Simulation summary

| Formula | Space group | System | Functional | Remark | Relaxation energy (charge -2, from the geometry of charge -3) [eV] | Huang Rhys factor (charge -2, from the geometry of charge -3) | Effective phonon energy (charge -2, along the -2/-3 configuration coordinate) [meV] | Relaxation energy (charge -3, from the geometry of charge -2) [eV] | Huang Rhys factor (charge -3, from the geometry of charge -2) | Effective phonon energy (charge -3, along the -2/-3 configuration coordinate) [meV] |
|---|---|---|---|---|---|---|---|---|---|---|
| monoclinic HfO2 | P21/c | C on O's site next to interstitial H, on the O site with 4 Hf neighbours at a mean 2.20 Å, net spin 1 μB at charge -2 and 0 μB at charge -3 | hybrid DFT (HSE06) | one charge is never the lowest (negative U); the pair isn't bound at some charges; such values missed their lab check | 0.96 | 26 | 30 | 0.98 | 26 | 31 |